First-principles data

* Ba-Mg-Ga compound Ba₂Mg₃Ga₂ (No. 12): r2SCAN meta-GGA electric field gradient V_zz at Ba 11.7 ×10²¹ V/m², electric field gradient asymmetry η at the barium nucleus 0.65, Ba quadrupolar coupling constant C_Q (absolute value) 66.9 MHz, highest Ba NQR frequency 35.7 MHz, electric field gradient V_zz at Ga 3.80 ×10²¹ V/m², electric field gradient asymmetry η at the gallium nucleus 0.10
* Ge₃N₃Sc₂Ti₄ (No. 15): r2SCAN meta-GGA electric field gradient V_zz at Sc 0.28 ×10²¹ V/m², electric field gradient asymmetry η at the scandium nucleus 0.91, Sc quadrupolar coupling constant C_Q (absolute value) 1.48 MHz, highest Sc NQR frequency 0.288 MHz
* calcium silver ruthenium fluoride CaAg₂RuF₈ (No. 10): r2SCAN meta-GGA electric field gradient V_zz at Ag 7.61 ×10²¹ V/m², electric field gradient asymmetry η at the silver nucleus 0.27, electric field gradient V_zz at Ca -4.88 ×10²¹ V/m², electric field gradient asymmetry η at the calcium nucleus 0.99, Ca quadrupolar coupling constant C_Q (absolute value) 4.82 MHz, highest Ca NQR frequency 0.924 MHz
* Rb2PaBr4Cl2 (C2/m): r2SCAN+rVV10 electric field gradient V_zz at Rb -1.61 ×10²¹ V/m², electric field gradient asymmetry η at the rubidium nucleus 0.06, Rb quadrupolar coupling constant C_Q (absolute value) 5.18 MHz, highest Rb NQR frequency 2.59 MHz, electric field gradient V_zz at Br 6.37 ×10²¹ V/m², electric field gradient asymmetry η at the bromine nucleus 0.63
* Ge₂SiV₅ (No. 140): r2SCAN meta-GGA electric field gradient V_zz at Ge 7.59 ×10²¹ V/m², electric field gradient asymmetry η at the germanium nucleus 0.45, Ge quadrupolar coupling constant C_Q (absolute value) 36.0 MHz, highest Ge NQR frequency 5.90 MHz, electric field gradient V_zz at Si 2.46 ×10²¹ V/m², electric field gradient asymmetry η at the silicon nucleus 0.00
* TlPrTe2 (R-3m): r2SCAN+rVV10 electric field gradient V_zz at Tl -1.99 ×10²¹ V/m², electric field gradient asymmetry η at the thallium nucleus 0.00, electric field gradient V_zz at Te 2.85 ×10²¹ V/m², electric field gradient asymmetry η at the tellurium nucleus 0.00
* Ca5AgGa4 (P4/mmm): r2SCAN meta-GGA electric field gradient V_zz at Ag -0.82 ×10²¹ V/m², electric field gradient asymmetry η at the silver nucleus 0.00
* thallium strontium niobium oxide TlSr₂Nb₃O₁₀ (No. 123): r2SCAN meta-GGA electric field gradient V_zz at Tl 4.31 ×10²¹ V/m², electric field gradient asymmetry η at the thallium nucleus 0.00, electric field gradient V_zz at Sr 1.84 ×10²¹ V/m², electric field gradient asymmetry η at the strontium nucleus 0.00, Sr quadrupolar coupling constant C_Q (absolute value) 13.6 MHz, highest Sr NQR frequency 2.27 MHz
* zirconium palladium germanide Zr₄PdGe (No. 124): r2SCAN meta-GGA electric field gradient V_zz at Zr 4.06 ×10²¹ V/m², electric field gradient asymmetry η at the zirconium nucleus 0.62, Zr quadrupolar coupling constant C_Q (absolute value) 17.3 MHz, highest Zr NQR frequency 4.87 MHz, electric field gradient V_zz at Pd -6.26 ×10²¹ V/m², electric field gradient asymmetry η at the palladium nucleus 0.00
* BaNi5Ga3 (Cmcm): r2SCAN meta-GGA electric field gradient V_zz at Ba 9.86 ×10²¹ V/m², electric field gradient asymmetry η at the barium nucleus 0.18, Ba quadrupolar coupling constant C_Q (absolute value) 56.3 MHz, highest Ba NQR frequency 28.3 MHz
* vanadium iron boride V₁₁FeB₈ (No. 10): r2SCAN meta-GGA electric field gradient V_zz at Fe 0.96 ×10²¹ V/m², electric field gradient asymmetry η at the iron nucleus 0.27
* barium copper germanide Ba₃Cu₂Ge₄ (No. 12): r2SCAN meta-GGA electric field gradient V_zz at Cu 5.49 ×10²¹ V/m², electric field gradient asymmetry η at the copper nucleus 0.01, Cu quadrupolar coupling constant C_Q (absolute value) 29.2 MHz, highest Cu NQR frequency 14.6 MHz
* Ca3Al2Si3O12 (Ia-3d): r2SCAN meta-GGA electric field gradient V_zz at Ca -3.72 ×10²¹ V/m², electric field gradient asymmetry η at the calcium nucleus 0.11, Ca quadrupolar coupling constant C_Q (absolute value) 3.67 MHz, highest Ca NQR frequency 0.786 MHz, electric field gradient V_zz at Al 0.98 ×10²¹ V/m², electric field gradient asymmetry η at the aluminum nucleus 0.00
* cubic Y2O3 (Ia-3): r2SCAN meta-GGA electric field gradient V_zz at O 1.39 ×10²¹ V/m², electric field gradient asymmetry η at the oxygen nucleus 0.53, O quadrupolar coupling constant C_Q (absolute value) 0.859 MHz, highest O NQR frequency 0.245 MHz
* Mg30CoAlO32 (P4/mmm): r2SCAN+U electric field gradient V_zz at Co -1.21 ×10²¹ V/m², electric field gradient asymmetry η at the cobalt nucleus 0.00, Co quadrupolar coupling constant C_Q (absolute value) 12.3 MHz, highest Co NQR frequency 2.64 MHz, electric field gradient V_zz at Al 0.55 ×10²¹ V/m², electric field gradient asymmetry η at the aluminum nucleus 0.00
* LaRhPdSnAs (P4/nmm): r2SCAN meta-GGA electric field gradient V_zz at La -2.00 ×10²¹ V/m², electric field gradient asymmetry η at the lanthanum nucleus 0.00, La quadrupolar coupling constant C_Q (absolute value) 9.97 MHz, highest La NQR frequency 2.14 MHz, electric field gradient V_zz at Rh -3.55 ×10²¹ V/m², electric field gradient asymmetry η at the rhodium nucleus 0.00
* Pd7Au (Fm-3m): r2SCAN meta-GGA electric field gradient V_zz at Au 0.00 ×10²¹ V/m²
* scandium copper silicide Sc₆Cu₅Si (No. 65): r2SCAN meta-GGA electric field gradient V_zz at Si -0.34 ×10²¹ V/m², electric field gradient asymmetry η at the silicon nucleus 0.76
* niobium vanadium boride Nb₂VB₆ (No. 191): r2SCAN meta-GGA electric field gradient V_zz at Nb 5.05 ×10²¹ V/m², electric field gradient asymmetry η at the niobium nucleus 0.00, Nb quadrupolar coupling constant C_Q (absolute value) 39.1 MHz, highest Nb NQR frequency 6.51 MHz, electric field gradient V_zz at V 1.39 ×10²¹ V/m², electric field gradient asymmetry η at the vanadium nucleus 0.00
* BCa₃O₃P (No. 194): r2SCAN meta-GGA electric field gradient V_zz at B 2.86 ×10²¹ V/m², electric field gradient asymmetry η at the boron nucleus 0.00, B quadrupolar coupling constant C_Q (absolute value) 2.80 MHz, highest B NQR frequency 1.40 MHz, electric field gradient V_zz at P -3.00 ×10²¹ V/m², electric field gradient asymmetry η at the phosphorus nucleus 0.00
* BaCmAgPo₃ (No. 63): r2SCAN+rVV10 electric field gradient V_zz at Ba -2.69 ×10²¹ V/m², electric field gradient asymmetry η at the barium nucleus 0.17, Ba quadrupolar coupling constant C_Q (absolute value) 15.3 MHz, highest Ba NQR frequency 7.71 MHz, electric field gradient V_zz at Ag 1.60 ×10²¹ V/m², electric field gradient asymmetry η at the silver nucleus 0.92
* KN₇P₄ (No. 62): r2SCAN meta-GGA electric field gradient V_zz at K -1.72 ×10²¹ V/m², electric field gradient asymmetry η at the potassium nucleus 0.15, K quadrupolar coupling constant C_Q (absolute value) 2.50 MHz, highest K NQR frequency 1.26 MHz
* yttrium cobalt indium carbide Y₂CoInC (No. 123): r2SCAN meta-GGA electric field gradient V_zz at In 2.01 ×10²¹ V/m², electric field gradient asymmetry η at the indium nucleus 0.00, In quadrupolar coupling constant C_Q (absolute value) 37.5 MHz, highest In NQR frequency 6.26 MHz, electric field gradient V_zz at C -2.26 ×10²¹ V/m², electric field gradient asymmetry η at the carbon nucleus 0.00
* Zr-Zn-In compound Zr₆ZnIn₅ (No. 65): r2SCAN meta-GGA electric field gradient V_zz at Zn -5.56 ×10²¹ V/m², electric field gradient asymmetry η at the zinc nucleus 0.02, Zn quadrupolar coupling constant C_Q (absolute value) 16.4 MHz, highest Zn NQR frequency 4.92 MHz
* strontium cobalt zirconium oxide Sr₂CoZrO₆ (No. 225): r2SCAN+U electric field gradient V_zz at Sr 0.42 ×10²¹ V/m², electric field gradient asymmetry η at the strontium nucleus 0.00, Sr quadrupolar coupling constant C_Q (absolute value) 3.12 MHz, highest Sr NQR frequency 0.520 MHz, electric field gradient V_zz at Co 14.3 ×10²¹ V/m², electric field gradient asymmetry η at the cobalt nucleus 0.01
* HfTi2NiCu2Al3 (Amm2): r2SCAN meta-GGA electric field gradient V_zz at Hf -13.4 ×10²¹ V/m², electric field gradient asymmetry η at the hafnium nucleus 0.82, Hf quadrupolar coupling constant C_Q (absolute value) 1091 MHz, highest Hf NQR frequency 217 MHz, electric field gradient V_zz at Ti -3.16 ×10²¹ V/m², electric field gradient asymmetry η at the titanium nucleus 0.60
* potassium yttrium neptunium oxide K₄YNp₃O₁₂ (No. 12): r2SCAN+U electric field gradient V_zz at Y 1.20 ×10²¹ V/m², electric field gradient asymmetry η at the yttrium nucleus 0.35
* AsCaSbSrZn (No. 36): r2SCAN+rVV10 electric field gradient V_zz at Sr 1.72 ×10²¹ V/m², electric field gradient asymmetry η at the strontium nucleus 0.68, Sr quadrupolar coupling constant C_Q (absolute value) 12.7 MHz, highest Sr NQR frequency 2.03 MHz, electric field gradient V_zz at Ca 1.43 ×10²¹ V/m², electric field gradient asymmetry η at the calcium nucleus 0.55
* LaIrPt (P-6m2): r2SCAN meta-GGA electric field gradient V_zz at La -8.49 ×10²¹ V/m², electric field gradient asymmetry η at the lanthanum nucleus 0.00, La quadrupolar coupling constant C_Q (absolute value) 42.3 MHz, highest La NQR frequency 9.07 MHz
* manganese indium plutonium chloride MnInPuCl₆ (No. 163): r2SCAN+U electric field gradient V_zz at Mn -0.152 ×10²¹ V/m², electric field gradient asymmetry η at the manganese nucleus 0.85, Mn quadrupolar coupling constant C_Q (absolute value) 1.21 MHz, highest Mn NQR frequency 0.329 MHz, electric field gradient V_zz at In -0.89 ×10²¹ V/m², electric field gradient asymmetry η at the indium nucleus 0.29
* potassium barium iron oxide KBaFeO₃ (No. 64): r2SCAN+U electric field gradient V_zz at K 1.15 ×10²¹ V/m², electric field gradient asymmetry η at the potassium nucleus 0.33, K quadrupolar coupling constant C_Q (absolute value) 1.67 MHz, highest K NQR frequency 0.852 MHz, electric field gradient V_zz at Ba 7.35 ×10²¹ V/m², electric field gradient asymmetry η at the barium nucleus 0.81
* C₈H₁₉ClGaN (No. 2): r2SCAN+rVV10 electric field gradient V_zz at N -5.30 ×10²¹ V/m², electric field gradient asymmetry η at the nitrogen nucleus 0.86, N quadrupolar coupling constant C_Q (absolute value) 2.62 MHz, highest N NQR frequency 2.53 MHz, electric field gradient V_zz at Ga -14.3 ×10²¹ V/m², electric field gradient asymmetry η at the gallium nucleus 0.21